First-principles data

| compound | symmetry | case | method | remark | result |
|---|---|---|---|---|---|
| TaLiO$_3$ | R3c | LiNbO$_3$-type phase, under pure shear stress on (0001) along [1$\bar{1}$00] | PBEsol | the same calculation in r2SCAN missed its lab check | ideal shear strength (first peak of the true stress) 8.20 GPa |
| the gas-phase reaction SiH2Me2 → SiHMe + CH4 | - | - | ωB97M-V//PBE0-D3(BJ) | this method missed its lab check | activation enthalpy at 298 K (one step) 310.6 kJ/mol; Gibbs energy of activation at 298 K and 1 bar (one step) 306 kJ/mol; Gibbs energy of activation at 500 K and 1 bar (one step) 303 kJ/mol; Gibbs energy of activation at 700 K and 1 bar (one step) 300 kJ/mol |
| dissociation of adsorbed MoF$_6$ into adsorbed MoF$_5$ and F on F-precovered Mo(110) (7.1 F atoms per nm²) | - | lateral cell area: 1.12 nm² | RPBE//rev-vdW-DF2 | the layer rearranges into a higher form than its reference, and a lower one may exist; no saddle, as the path falls straight to the products; further bonds break past the saddle | energy of the proposed path's top relative to the gas-phase reactant 0.14 eV |
| CuCa | P2$_1$/m | r2SCAN-optimized geometry with lattice parameters b < a < c | PBEsol + Boltzmann transport with a constant mean free path | the same calculation in r2SCAN missed its lab check; so anisotropic that a polycrystal's value can lie far from the mean | apparent carrier density from the size of the mean Hall coefficient at 295 K 1.80 ×10²² cm⁻³; Hall mobility at 295 K per nm of mean free path 1.87 cm²/(V s) |
| clean Ru(0001) surface | - | reaction Ru(EtCp)2 → C14H17Ru* + H* (by C-H scission; Ru(EtCp)2 = bis(ethylcyclopentadienyl)ruthenium) at a full inhibitor layer of hexamethyldisilazane (bound by SiMe3(NHSiMe3) → Si2C6H18N* + ½ H2; 1.9 per nm²), less one molecule per cell,, in-plane cell area 1.57 nm², pressure of the gas 10 Pa | transition-state theory on r2SCAN+rVV10 | not checked against measurements; a higher saddle may lie on the way; other bonds change too; with estimated vibrations | log10 of the reverse rate constant in s⁻¹ (250 °C) 6.0; log10 of the reaction probability per collision (250 °C) 0.0 |
| Al(CH3)3Cl(a) + RhCl2(a) → Al(CH3)2Cl(a) + Rh(CH3)Cl2(a) on a Rh(111) surface | - | - | optB88-vdW//rev-vdW-DF2 | the same calculation in rev-vdW-DF2 missed its lab check; a pose with a barely broken bond is lower; only an estimate, as no saddle converged; further bonds break past the saddle | activation barrier from the separately adsorbed reactants 0.12 eV |
| bare NiAl(110) | - | Si atom (bonded to 4 O, and to Ni of the surface) of intact adsorbed Si(OEt)4, coverage 1.08 per nm² | r2SCAN on r2SCAN+rVV10 geometries | partly dissociated, with a bond stretched by over 18% | Bader charge of Si (ground state) 2.43 e; Bader charge of Si (with the core hole, counting its charge) 2.09 e; adsorbate's gain of Bader electrons with the core hole (which overstates the charge transfer) 0.96 |
| gas-phase dissociation MoCp(CO) → MoCp + CO | - | - | r2SCAN-D4//ωB97X-D3(BJ) | not checked against measurements; a ground state's spin is unsure | bond dissociation energy at 0 K 2.39 eV |
| ZrCl$_4$ on fluorinated cubic bixbyite Y$_2$O$_3$(111) with F_br at 3.1 nm⁻² | - | coverage 0.52 per nm², reacted: split into ZrCl3 (on O and Y) and Cl (on Y), 1 Zr-Cl bond opened | r2SCAN+rVV10 | not checked against measurements; other products may be lower | reactive adsorption energy from the gas (negative if exothermic) -3.70 eV |
| aqueous cleavage of the Si-O bond of Si(OH)2(O⁻)-OSiH3 (a cluster model of SiO2 in an alkali) by H3PO4 | - | with 3 extra explicit water molecules and 1 M etchant, via an associative route | r2SCAN-D4/SMD//B3LYP-D4 | this method missed its lab check | Gibbs energy barrier at 25 °C (largest rise from the reactants or any minimum reached first) 63.6 kJ/mol; log10 of the Eyring rate per bond in s⁻¹ (25 °C, 1 mol/L of etchant) 1.7 |
| O vacancy that has trapped two H in amorphous In–Ga–Zn oxide of composition In:Ga:Zn = 2:1:2 | - | - | HSE06 (relaxed in HSE06) | a learned potential made the glass; not checked against measurements; a larger cell would probably lower r2SCAN's barrier at some sites | standard deviation over sites of the lowest single-hop barrier (charge 0, from two H on metals to one H on metal and a hydroxyl) 0.35 eV; standard deviation over sites of the lowest single-hop barrier (charge 0, from two H on metals to H2) 0.40 eV |
| non-crystalline HfO$_2$ with 6.7 surface OH groups per square nanometer | - | reaction O-H* + HfCl4 → O-HfCl3* + HCl at a full inhibitor layer of bis(dimethylamino)dimethylsilane (bound by SiMe2(NMe2)2 + H* → SiC4H12N* + C2H7N; 1.7 per nm²), slab cell with a surface area of 1.19 nm² | rev-vdW-DF2//r2SCAN+rVV10 | not checked against measurements; one patch of a glass that a learned potential made; other bonds change too | reaction energy (from the separated reactants to the adsorbed products) -1.92 eV; reaction energy (from the separated reactants to the separated products) -1.54 eV |
| gadolinium-doped wurtzite AlN (33.3% of cation sites) | - | (0001) thin film under +1% biaxial strain, one quasirandom Al$_{32}$Gd$_{16}$N$_{48}$ supercell, monodomain state | r2SCAN+rVV10 | - | clamped-ion piezoelectric constant e33 -0.54 C/m²; internal-strain part of the piezoelectric constant e33 2.53 C/m²; clamped-ion elastic constant C33 349 GPa |
| Rh single atom on pristine 1H-phase MoTe$_2$ monolayer, free-standing | - | - | RPBE on r2SCAN+rVV10 geometries | the same calculation in r2SCAN+rVV10 missed its lab check | binding energy (at its deepest site, against the free atom, positive if bound) 3.05 eV; energy relative to the free atom (at the transition state for passing through) -1.61 eV |
| wurtzite AlN | P63mc | vacancy of N, charge +2, spin 1/2, about C3v symmetry, nucleus: Al with 4 N at 1.88 to 1.89 Å, 3.14 Å from the atom with the most spin | DD-PBE0 on HSE06 geometries | - | quadrupole coupling eQVzz/h of ²⁷Al -0.75 MHz; net spin on the atom (in its Voronoi cell) 0.005 electrons |
| In$_2$O$_3$ (amorphous) | - | O atom (bonded to 4 In at 2.18 to 2.28 Å), quenched structure 2, no defects | r2SCAN with semicore states | such values missed their lab check; a learned potential made the glass | quadrupole coupling C_Q of ¹⁷O 0.99 MHz |
| gaseous ZnH(OH)⁻ | - | doublet, anion of: hydrido(hydroxo)zinc | ωB97X-D3(BJ) | the ion is at best metastable | Hirshfeld charge on the Zn atom -0.25 e; Hirshfeld charge on the lone H on the central Zn -0.25 e; Hirshfeld charge on the hydroxo ligand -0.50 e; Hirshfeld spin population on the Zn atom 0.80; Hirshfeld spin population on the lone H on the central Zn 0.09; Hirshfeld spin population on the hydroxo ligand 0.11 |
| GaAl7N8 | Cm | Pt on Al's site, an ordered alloy, on the 2a site with 4 N neighbours at a mean 1.90 Å | HSE06 | - | distance from the Pt atom to its nearest neighbour, N (charge +2) 1.96 Å; displacement of the Pt atom from the lattice site (charge +2) 0.12 Å; distance from the Pt atom to its nearest neighbour, N (charge +1) 2.00 Å; displacement of the Pt atom from the lattice site (charge +1) 0.07 Å; distance from the Pt atom to its nearest neighbour, N (charge 0) 2.09 Å; displacement of the Pt atom from the lattice site (charge 0) 0.04 Å |
| bare copper(111) versus amorphous Al$_2$O$_3$, OH coverage 7.2 nm⁻² | - | initial uptake of pentakis(dimethylamido)tantalum with no inhibitor, P$_{prec}$ = 10 Pa | transition-state theory on rev-vdW-DF2//r2SCAN+rVV10 (no better than guessing on published processes) | this method missed its lab check on sticking probabilities; first steps on ideal surfaces, not a film's selectivity; one patch of a glass that a learned potential made; the slab has a lower form; this approach missed its lab check on selectivity; uptake on Cu(111) may be too high | log10 of the uptake rate on Cu(111) over that on Al2O3 (150 °C) -0.9; log10 of the uptake rate on Cu(111) over that on Al2O3 (250 °C) -1.8; log10 of the uptake rate on Cu(111) over that on Al2O3 (350 °C) -2.3 |
| gaseous SnMe(NMe2)3 | - | name: tris(dimethylamido)(methyl)tin | ωB97M-V//ωB97X-D3(BJ) | - | N 2p share of the orbital emptied by vertical ionization 78 %; H 1s share of the orbital emptied by vertical ionization 18 %; root-mean-square radius of the orbital emptied by vertical ionization 2.3 Å |
| Ge(110) covered with hydrogen except at the reacting site | - | band of the Si-H stretch of SiH2 bonded to Ge and Si (2 modes per cell) at the reacting site after the step Si2H6(g) → Si2H5* + H* (at two bonded surface atoms (bare Ge and bare Ge)), A$_{cell}$ = 1.4 nm² | PBEsol | the product may have lower forms | harmonic wavenumber (intensity-weighted mean) 2097 cm-1 |
| amorphous phase of W$_{50}$Si$_{20}$N$_{30}$ | - | ISPIN = 1 | r²SCAN | not checked against measurements; a learned potential made the glass | density 13.04 g/cm³; density of states at the Fermi level 0.35 states/(eV atom) |
| the gas-phase ion-pair formation e⁻ + CHBrI → CBrI⁺ + H⁻ + e⁻ | - | - | r2SCAN-D4//ωB97X-D3(BJ) | not checked against measurements | thermochemical threshold energy at 0 K 11.41 eV |
| c-Si | - | Re$_\text{Si}$ center, q = -1, defect density 1×10²⁰ cm⁻³, without phonon-carrier scattering | r2SCAN + T-matrix and Boltzmann transport | this method missed its lab check on dopants that give free carriers | lattice thermal conductivity at 200 K 76.5 W/(m K); lattice thermal conductivity at 400 K 48.1 W/(m K); lattice thermal conductivity at 600 K 35.8 W/(m K) |